Calculated properties

compound & functional & remark & result \\
\hline
Nb$_{0.62}$Bi$_{0.38}$O$_{2.12}$ glass & r²SCAN with HSE06's shift & a learned potential made the glass & calculated Tauc gap 3.80 eV; refractive index at 633 nm 2.281 \\
Ta$_{0.75}$Ge$_{0.25}$O$_{2.38}$ glass & r²SCAN with HSE06's shift & a learned potential made the glass & calculated Tauc gap 4.80 eV \\
lanthanum zirconium oxynitride glass (Zr/(La+Zr) = 0.5, N/(N+O) = 0.5) & r²SCAN with HSE06's shift & a learned potential made the glass & calculated Tauc gap 2.96 eV; refractive index at 633 nm 2.473 \\
Ti$_{0.71}$Nb$_{0.09}$Te$_{0.2}$O$_{2.04}$ glass & r²SCAN with HSE06's shift & a learned potential made the glass & calculated Tauc gap 3.87 eV; refractive index at 633 nm 2.279 \\
hafnium lutetium oxynitride glass (Lu/(Hf+Lu) = 0.21, N/(N+O) = 0.5) & r²SCAN with HSE06's shift & a learned potential made the glass & calculated Tauc gap 3.37 eV; refractive index at 633 nm 2.433 \\
amorphous Hf86La14 oxide & r²SCAN with HSE06's shift & a learned potential made the glass & calculated Tauc gap 5.58 eV; refractive index at 633 nm 2.074 \\
amorphous Ga25Si25S28Se22 & r²SCAN with HSE06's shift & a learned potential made the glass; this method failed a lab check: Tauc gap, between like materials & calculated Tauc gap 1.71 eV \\
Ta$_{0.5}$Ti$_{0.3}$La$_{0.2}$O$_{2.15}$ glass & r²SCAN with HSE06's shift & a learned potential made the glass & calculated Tauc gap 4.29 eV; refractive index at 633 nm 2.193 \\
Se$_{0.4}$Te$_{0.35}$Ge$_{0.25}$ glass & r²SCAN with HSE06's shift & a learned potential made the glass; this method failed a lab check: Tauc gap, between like materials & calculated Tauc gap 1.05 eV \\
amorphous Ta68Bi26Pb6 oxide & r²SCAN with HSE06's shift & a learned potential made the glass & calculated Tauc gap 4.16 eV; refractive index at 633 nm 2.200 \\
amorphous La73Ta17Hf10 oxide & r²SCAN with HSE06's shift & a learned potential made the glass & calculated Tauc gap 5.16 eV; refractive index at 633 nm 2.092 \\
Al$_{0.68}$Ta$_{0.27}$Hf$_{0.05}$O$_{1.8}$ glass & r²SCAN with HSE06's shift & a learned potential made the glass & calculated Tauc gap 5.11 eV; refractive index at 633 nm 1.830 \\
S$_{0.5}$Sb$_{0.32}$Te$_{0.12}$Ge$_{0.06}$ glass & r²SCAN with HSE06's shift & a learned potential made the glass; this method failed a lab check: Tauc gap, between like materials & calculated Tauc gap 1.45 eV \\
Hf$_{0.58}$Zr$_{0.36}$Si$_{0.06}$O$_2$ glass & r²SCAN with HSE06's shift & a learned potential made the glass & calculated Tauc gap 5.29 eV; refractive index at 633 nm 2.099 \\
Se$_{0.61}$Sb$_{0.21}$Ge$_{0.13}$Ag$_{0.05}$ glass & r²SCAN with HSE06's shift & a learned potential made the glass; this method failed a lab check: Tauc gap, between like materials & calculated Tauc gap 1.39 eV \\
amorphous Si68B22Mg10 oxide & r²SCAN with HSE06's shift & a learned potential made the glass & calculated Tauc gap 7.39 eV; refractive index at 633 nm 1.494 \\
Si$_{0.62}$P$_{0.17}$B$_{0.16}$Y$_{0.05}$O$_{1.98}$ glass & r²SCAN with HSE06's shift & a learned potential made the glass & calculated Tauc gap 7.13 eV; refractive index at 633 nm 1.494 \\
Ta$_{0.5}$Pb$_{0.25}$Ti$_{0.25}$O$_2$ glass & r²SCAN with HSE06's shift & a learned potential made the glass & calculated Tauc gap 3.99 eV; refractive index at 633 nm 2.195 \\
Al$_{0.7}$Si$_{0.25}$B$_{0.05}$O$_{1.62}$ glass & r²SCAN with HSE06's shift & a learned potential made the glass & calculated Tauc gap 6.00 eV; refractive index at 633 nm 1.637 \\
amorphous Si30Zn29Ga21W20 oxide & r²SCAN with HSE06's shift & a learned potential made the glass & calculated Tauc gap 4.36 eV; refractive index at 633 nm 1.714 \\
silicon oxynitride glass (N/(N+O) = 0.86) & r²SCAN with HSE06's shift & a learned potential made the glass & calculated Tauc gap 4.68 eV; refractive index at 633 nm 1.991 \\
S$_{0.38}$Ge$_{0.32}$Te$_{0.18}$Se$_{0.12}$ glass & r²SCAN with HSE06's shift & a learned potential made the glass; this method failed a lab check: Tauc gap, between like materials & calculated Tauc gap 1.30 eV \\
Te$_{0.55}$Se$_{0.28}$Si$_{0.17}$ glass & r²SCAN with HSE06's shift & a learned potential made the glass; this method failed a lab check: Tauc gap, between like materials & calculated Tauc gap 0.835 eV \\
silicon yttrium oxynitride glass (Y/(Si+Y) = 0.28, N/(N+O) = 0.35) & r²SCAN with HSE06's shift & a learned potential made the glass & calculated Tauc gap 4.87 eV; refractive index at 633 nm 1.846 \\